Simulation summary

formula; symmetry; system; method; remark; ΔEf [eV]
Ga7PAs6; Cm; neutral Ga-site vacancy (VGa) (site 6 of 7), 42-atom host supercell, chemical potentials taken from the elemental phases; DFT (LDA); doubtful: it includes the strain energy of another functional's geometry; 3.27
Hf5TaC2; P3m1; neutral H interstitial (H_i), 32-atom host supercell, chemical potentials taken from the elemental phases; SevenNet-l3i5 (machine-learned potential); -; -0.88
Mg3Sc6O; R-3m; neutral Mg on the Sc site (MgSc) (site 1 of 2), 40-atom host supercell, chemical potentials taken from the elemental phases; hybrid DFT (HSE06); doubtful: it includes the strain energy of another functional's geometry; 0.49
Nb2Pt3S8Se2; P-3m1; neutral Pt vacancy (next to 6 Se), 45-atom cell, from the pure elements; rMS-RPBEl; doubtful: it includes the strain energy of another functional's geometry; 2.55
Ta5W2VC8; Cm; neutral W-site vacancy (v_W) (site 1 of 2), 48-atom host supercell, chemical potentials taken from the elemental phases; hybrid DFT (HSE06); doubtful: it includes the strain energy of another functional's geometry; 2.15
Rh2Pt; P-3m1; neutral Pt-site vacancy (VPt), 27-atom simulation cell, Pt-rich chemical potentials; PET-MAD-S 1.6 (machine-learned potential); -; 1.60
HfNbO4; P-42_1m; neutral Hf-site vacancy (VHf), 24-atom host supercell, chemical potentials taken from the elemental phases; hybrid DFT (HSE06); doubtful: it includes the strain energy of another functional's geometry; 2.24
MgPtSn; F-43m; neutral Mg vacancy, 24-atom cell, from the pure elements; PET-OMat-S (machine-learned potential); -; 2.01
Sr2TiTaO6; Fm-3m; neutral Ti-on-Ta antisite, 40-atom cell, from the pure elements; DFT-PBEsol; -; -1.26
Cu3Au-type PtCu3; -; neutral O interstitial (O_i), 32-atom simulation cell, Cu-rich chemical potentials; MACE-MPA-0 (machine-learned potential); -; 0.17
Ba2SrAg2; P4/mbm; neutral Ba-on-Sr antisite, 30-atom cell, from the pure elements; DFT (r2SCAN); -; 0.06
Cd3ZnSe3Te; Pmm2; neutral Se-site vacancy (VSe) (site 1 of 3), 32-atom host supercell, chemical potentials taken from the elemental phases; DFT (LDA); doubtful: it includes the strain energy of another functional's geometry; 3.14
HfTiIr2Co2Zn2; P-4m2; neutral Zn-site vacancy (VZn) (site 1 of 2), 32-atom host supercell, chemical potentials taken from the elemental phases; hybrid DFT (HSE06); doubtful: it includes the strain energy of another functional's geometry; 3.38
TiMn2Pt; P4/mmm; neutral H interstitial, 32-atom cell, from the pure elements; DFT (r2SCAN); -; -0.14
Mg2NbIr; F-43m; neutral Ir-site vacancy (VIr), 64-atom host supercell, chemical potentials taken from the elemental phases; hybrid DFT (HSE06); doubtful: it includes the strain energy of another functional's geometry; 6.27
NaInSb; P1; neutral In-site vacancy (VIn) (9-fold site), 36-atom host supercell, chemical potentials taken from the elemental phases; SCAN+rVV10; doubtful: it includes the strain energy of another functional's geometry; 1.31
Ca2RhPt3Sn4; P-4m2; neutral Ca-site vacancy (VCa), 30-atom host supercell, chemical potentials taken from the elemental phases; DFT (r2SCAN); -; 3.29
CdZn5S5Se; R3; neutral O interstitial (O_i), 24-atom host supercell, chemical potentials taken from the elemental phases; r²SCAN+rVV10; doubtful: it includes the strain energy of another functional's geometry; -0.10
BaSrGa2Al2; P4mm; neutral Ga-site vacancy (VGa) (site 2 of 2), 24-atom host supercell, chemical potentials taken from the elemental phases; DFT (r2SCAN); -; 2.06
In7GaTe2Se6; Pm; neutral Se-site vacancy (VSe) (site 1 of 6), 32-atom host supercell, chemical potentials taken from the elemental phases; HSE06+D3(BJ); doubtful: it includes the strain energy of another functional's geometry; 3.08
Ba2AuZn3; Fmmm; neutral Ba-site vacancy (VBa) (next to 4 Au and 8 Zn), 36-atom host supercell, chemical potentials taken from the elemental phases; DFT-PBEsol; -; 2.86
NbCo2Cu; Fm-3m; neutral Co on the Nb site (CoNb), 32-atom host supercell, chemical potentials taken from the elemental phases; DFT (LDA); doubtful: it includes the strain energy of another functional's geometry; 2.19
Sn4BiTe5; R-3m; neutral Te-site vacancy (VTe) (site 1 of 3), 30-atom host supercell, chemical potentials taken from the elemental phases; vdW-DF-cx; doubtful: it includes the strain energy of another functional's geometry; 1.65
Mg2Pb5S5Se2; Cm; neutral S vacancy (site 3 of 5), 42-atom cell, from the pure elements; r²SCAN+rVV10; -; 2.38